Simulation summary

- FeRuBi$_{2}$O$_{6}$ [No. 146], (0001) plane strained biaxially by +1.6%: MACE-MPA-0 (machine-learned potential) energy relative to the unstrained cell -1.098 meV/atom, mean in-plane stress, positive in tension 1.484 GPa
- Co$_{2}$Fe$_{2}$N [No. 123], (001) plane strained biaxially by -2.4%: PET-OMat-S (machine-learned potential) energy relative to the unstrained cell 13.48 meV/atom, mean in-plane stress, positive in tension -8.557 GPa
- Sn$_{7}$Si$_{5}$ [No. 156], -3% biaxial strain parallel to (0001), zero out-of-plane strain: GGA-PBEsol (remark: doubtful) energy relative to the unstrained cell 21.03 meV/atom
- theta-Al$_{2}$O$_{3}$ [No. 12], uniaxial [001] strain of -2.4%: GGA-PBEsol energy relative to the unstrained cell 5.139 meV/atom, uniaxial stress, positive in tension -7.067 GPa
- Al$_{2}$SrSi$_{2}$ [No. 164], uniaxial [0001] strain of +1%: CHGNet 0.3.0 (machine-learned potential) energy relative to the unstrained cell 0.196 meV/atom, uniaxial stress, positive in tension 0.118 GPa
- stannite Cu2HgSiTe4 [I-42m], +1.5% uniaxial strain along [110]: r²SCAN energy relative to the unstrained cell 1.183 meV/atom, uniaxial stress, positive in tension 0.911 GPa
- Au$_{2}$Cs$_{2}$I$_{3}$Cl$_{3}$ [No. 42], uniaxial [001] strain of -2.4%: GGA-PBE (remark: doubtful) energy relative to the unstrained cell 1.183 meV/atom
- Sn$_{6}$Mn$_{6}$Mg [No. 191], (0001) plane strained biaxially by +1%: MACE-MPA-0 (machine-learned potential) energy relative to the unstrained cell 1.718 meV/atom, mean in-plane stress, positive in tension 1.468 GPa
- Mg2H2O3, sheet, +1.5% biaxial strain in its plane: GGA-PBE energy relative to the unstrained cell 2.863 meV/atom, mean in-plane stress, positive in tension 2.555 N/m
- Ga$_{2}$In$_{4}$Sb$_{3}$As$_{3}$ [No. 115], uniaxial [110] strain of +2%: PET-OMAD-S (machine-learned potential) energy relative to the unstrained cell 1.520 meV/atom, uniaxial stress, positive in tension 0.847 GPa
- TiHfPb$_{2}$O$_{6}$ [No. 225], uniaxial [110] strain of +2.4%: GGA-PBEsol energy relative to the unstrained cell 2.924 meV/atom, uniaxial stress, positive in tension 3.713 GPa
- ZrSi$_{3}$O$_{8}$ [No. 143], uniaxial [0001] strain of -0.8%: r²SCAN energy relative to the unstrained cell 0.600 meV/atom, uniaxial stress, positive in tension -1.131 GPa
- ZnCdS$_{2}$ [No. 156], (11$\bar{2}$0) plane strained biaxially by -1%: GGA-PBE energy relative to the unstrained cell 1.303 meV/atom, mean in-plane stress, positive in tension -0.902 GPa
- NbTaTi$_{2}$N$_{4}$ [No. 160], (0001) plane strained biaxially by +0.8%: PET-OMAD-S (machine-learned potential) energy relative to the unstrained cell 1.374 meV/atom, mean in-plane stress, positive in tension 2.712 GPa
- SnNi$_{2}$Sc$_{2}$S [No. 160], (0001) plane strained biaxially by -2%: GGA-PBEsol energy relative to the unstrained cell 9.201 meV/atom, mean in-plane stress, positive in tension -4.331 GPa
- Al$_{3}$NiRu$_{2}$ [No. 65], (001) plane strained biaxially by +1.5%: GGA-PBEsol energy relative to the unstrained cell 6.525 meV/atom, mean in-plane stress, positive in tension 5.407 GPa
- V$_{3}$TiO$_{6}$ [No. 146], (0001) plane strained biaxially by +0.5%: MACE-MPA-0 (machine-learned potential) energy relative to the unstrained cell 0.480 meV/atom, mean in-plane stress, positive in tension 1.431 GPa
- GeSi2N4 [Pm], +2.4% biaxial strain in the (100) plane, other dimensions held: GGA-PBE (remark: doubtful) energy relative to the unstrained cell 19.49 meV/atom
- W$_{5}$Nb$_{2}$ [No. 12], (010) plane strained biaxially by -1%: MACE-MPA-0 (machine-learned potential) energy relative to the unstrained cell 5.127 meV/atom, mean in-plane stress, positive in tension -5.050 GPa
- Mo$_{2}$W$_{5}$ [No. 69], (001) plane strained biaxially by -1.5%: EAM (force field) energy relative to the unstrained cell 12.48 meV/atom, mean in-plane stress, positive in tension -8.637 GPa
- GaIn$_{2}$P$_{2}$As [No. 156], +3% biaxial strain parallel to (10$\bar{1}$0), zero out-of-plane strain: GFN1-xTB (tight binding) energy relative to the unstrained cell 20.08 meV/atom, mean in-plane stress, positive in tension 3.992 GPa
- Mg$_{4}$SeTe$_{3}$ [No. 156], (0001) plane strained biaxially by -0.75%: vdW-DF-cx energy relative to the unstrained cell 0.694 meV/atom, mean in-plane stress, positive in tension -0.460 GPa
- zincblende CuBr, uniaxial [111] strain of +2%: GFN1-xTB (tight binding) energy relative to the unstrained cell 1.383 meV/atom, uniaxial stress, positive in tension 0.907 GPa
- ZnMgO$_{2}$ [No. 166], (0001) plane strained biaxially by -2%: rigid-ion Morse (force field) energy relative to the unstrained cell 9.044 meV/atom, mean in-plane stress, positive in tension -8.069 GPa
- Pb$_{2}$SeTe [No. 123], uniaxial [110] strain of +0.75%: GFN1-xTB (tight binding) energy relative to the unstrained cell 1.469 meV/atom, uniaxial stress, positive in tension 2.164 GPa
- Ti$_{3}$HfN$_{4}$ [No. 123], +3% biaxial strain parallel to (100), zero out-of-plane strain: GFN1-xTB (tight binding) energy relative to the unstrained cell 27.12 meV/atom, mean in-plane stress, positive in tension 12.91 GPa
- InSbSe2Te [R3m], -2% biaxial strain in the (0001) plane: MACE-MPA-0+D3(BJ) (machine-learned potential) energy relative to the unstrained cell 5.023 meV/atom, mean in-plane stress, positive in tension -1.506 GPa
- VTiSi$_{2}$ [No. 25], (010) plane strained biaxially by +2.4%: GGA-PBE (remark: doubtful) energy relative to the unstrained cell 7.333 meV/atom
- ZnHgS$_{2}$ [No. 156], +2% biaxial strain parallel to (11$\bar{2}$0), zero out-of-plane strain: PET-OMat-S (machine-learned potential) energy relative to the unstrained cell 7.668 meV/atom, mean in-plane stress, positive in tension 2.503 GPa
- GaInO$_{3}$ [No. 161], +1.6% biaxial strain parallel to (11$\bar{2}$0), zero out-of-plane strain: PET-MAD-S 1.6 (machine-learned potential) energy relative to the unstrained cell 6.904 meV/atom, mean in-plane stress, positive in tension 5.981 GPa
- InNiCo [No. 156], (0001) plane strained biaxially by +1%: SevenNet-l3i5 (machine-learned potential) energy relative to the unstrained cell 2.023 meV/atom, mean in-plane stress, positive in tension 2.287 GPa
- AlCuAg [No. 12], (001) plane strained biaxially by +1.5%: GGA-PBEsol (remark: doubtful) energy relative to the unstrained cell 0.947 meV/atom